Computed values

HSE gives UZr2Se6 in P-31m a computed bandgap of 1.72 eV.
r²SCAN gives VCr3 in Fm-3m (remark: may be wrong, to judge by measurements) an average spin moment per V atom including induced moments of 1.68 μB.
r²SCAN gives Ti2Ni2Rh2GaAl in P-4m2 an elastic tensor component C11 of 244 GPa, an elastic tensor component C12 of 172 GPa, an elastic tensor component C13 of 169 GPa, an elastic tensor component C33 of 263 GPa, an elastic tensor component C44 of 96.1 GPa and an elastic tensor component C66 of 145 GPa.
r2SCAN+U gives Ca2CrRuO6 in C2/m a ΔEf of -2.46 eV per atom.